DFT results

Al1 Br6 Ca1 (Fm-3m, cubic) by HSE06 hybrid DFT (remark: doubtful: it includes the strain energy of another functional's geometry) -> E_f -1.21 eV atom⁻¹
Co12 Ga3 Ir1 (P4/mmm, tetragonal) by SevenNet-0 (machine-learned potential) -> E_f -0.07 eV atom⁻¹
Co2 Cu8 Pt1 (C2/m, monoclinic) by r2SCAN meta-GGA -> E_f 0.03 eV atom⁻¹
Au5 In1 (P2/m, monoclinic) by AM05 (remark: doubtful: it includes the strain energy of another functional's geometry) -> E_f -0.08 eV atom⁻¹
WCuAl (Imma) by DFT-LDA -> E_f -0.15 eV atom⁻¹
Cu2 S2 Se2 Sn1 Zn1 (C2, monoclinic) by DFT-LDA (remark: doubtful: it includes the strain energy of another functional's geometry) -> E_f -0.45 eV atom⁻¹
Al2 O4 Zn1 (P-42m, tetragonal) by RPA@r2SCAN (remark: doubtful: it includes the strain energy of another functional's geometry) -> E_f -2.77 eV atom⁻¹; vs measured: Al2 O4 Zn1 (cubic, Fd-3m): formation enthalpy = -2071.1 kJ/mol (298 K)
SrCaZr2O6 (Pmn21) by GGA-PBEsol -> E_f -3.41 eV atom⁻¹
Nb1 Pd8 Ti1 (P4/m, tetragonal) by MACE-MPA-0 (machine-learned potential) -> E_f -0.44 eV atom⁻¹
Cu1 Pt5 (P4/mmm, tetragonal) by GGA-PBEsol -> E_f -0.04 eV atom⁻¹
Al1 B2 P2 Sb1 (P3m1, trigonal) by HSE06 hybrid DFT (remark: doubtful: it includes the strain energy of another functional's geometry) -> E_f -0.06 eV atom⁻¹
Fe2 Ga1 Mn4 Sn1 (Pmmm, orthorhombic) by PET-OMat-S (machine-learned potential) -> E_f 0.02 eV atom⁻¹
Al1 Li1 Pd1 Sc1 (I-4m2, tetragonal) by BLYP -> E_f -0.71 eV atom⁻¹
Ga2 Mg1 O4 (R3m, rhombohedral) by GGA-PBEsol -> E_f -2.23 eV atom⁻¹
Ge1 Zr5 (P-62m, hexagonal) by RPA@r2SCAN -> E_f -0.17 eV atom⁻¹
Cu3 Ge1 (I4/mmm, tetragonal) by vdW-DF-cx (remark: doubtful: it includes the strain energy of another functional's geometry) -> E_f 0.00 eV atom⁻¹
Cr1 Nb2 Ru1 (Fm-3m, cubic) by RPA@PBEsol (remark: doubtful: it includes the strain energy of another functional's geometry) -> E_f -0.18 eV atom⁻¹
Ga3 V2 (P-1, triclinic) by AM05 (remark: doubtful: it includes the strain energy of another functional's geometry) -> E_f -0.21 eV atom⁻¹
Ge4 Si3 Sn5 (P3m1, trigonal) by PET-OMat-S (machine-learned potential) -> E_f 0.13 eV atom⁻¹
RuTeCl (C2/m) by DFT-LDA (remark: doubtful: it includes the strain energy of another functional's geometry) -> E_f -0.35 eV atom⁻¹
Ba2PdHg3Ga4 (P-4m2) by HSE06 hybrid DFT -> E_f -0.48 eV atom⁻¹
TiRhCo2 (P4/mmm) by GGA-PBEsol -> E_f -0.40 eV atom⁻¹
Sb1 Se2 (C2/m, monoclinic), starting from the C2 structure by DFT-LDA (remark: doubtful: it includes the strain energy of another functional's geometry) -> E_f -0.19 eV atom⁻¹
Ta3 V5 (P4/mmm, tetragonal) by PET-OMAD-S (machine-learned potential) -> E_f 0.01 eV atom⁻¹
Co1 Pd1 Si2 (P21, monoclinic) by LAK (remark: doubtful: it includes the strain energy of another functional's geometry) -> E_f -0.10 eV atom⁻¹
ordered ScSn0.5Ge0.5SbTe4 (Pm, monoclinic) by SevenNet-0 (machine-learned potential) (remark: doubtful: it includes the strain energy of another functional's geometry) -> E_f -0.56 eV atom⁻¹
Fe1 Ni6 Pt2 (C2/m, monoclinic) by MACE-MPA-0 (machine-learned potential) -> E_f -0.07 eV atom⁻¹
Cr2 N5 Nb2 Ta1 (P1, triclinic) by GGA-PBEsol -> E_f -0.89 eV atom⁻¹
Ge1 La1 Te3 (P-31m, trigonal) by r2SCAN+D3(BJ) -> E_f -0.90 eV atom⁻¹
C8H10INO (P-1, triclinic) by rVV10 -> E_f -0.28 eV atom⁻¹
Al1 Cu2 Sc1 Se4 (Aem2, orthorhombic) by GGA-PBEsol -> E_f -0.73 eV atom⁻¹
C16H10ZnN4S4 (C2, monoclinic) by rVV10 -> E_f -0.05 eV atom⁻¹